compound & space group & functional & total magnetic moment per atom [μ_B/atom] \\
\hline
BiSb$_{3}$Se$_{6}$ & No. 31 & r²SCAN+rVV10 & 0.00 \\
Ti10Al3Ge3 & P-62m & r²SCAN & 0.00 \\
BaZnSi (barium zinc silicide) & No. 129 & GGA-PBE & 0.00 \\
Co₄Th₄Ba & Pmmn, No. 59 & r²SCAN+rVV10 & 0.00 \\